First-principles data

* cubic Rh (110) surface (Fm-3m, No. 225), 13.4 Å film: LDA (remark: doubtful: it includes the strain energy of another functional's geometry) surface energy per unit area 3.10 J/m^2
* layered LiTiO<sub>2</sub>, bismuth atom occupying a titanium lattice site (Bi<sub>Ti</sub>), 14.3% Bi: GGA-PBEsol a-axis lattice constant 2.984 Å, c-axis lattice parameter 14.83 Å, average distance from the impurity site to the 6 nearest atoms 2.283 Å, change in average atomic volume 7.619 %
* orthorhombic SnPb<sub>2</sub>Se<sub>2</sub>Te (Immm, No. 71): PET-OMat-S (machine-learned potential) heat of formation -0.46 eV/atom
* GaBSb2 (R3m), neutral Sb vacancy (next to 1 B and 3 Ga), 28-atom cell, from the pure elements: GGA-PBEsol formation energy 0.97 eV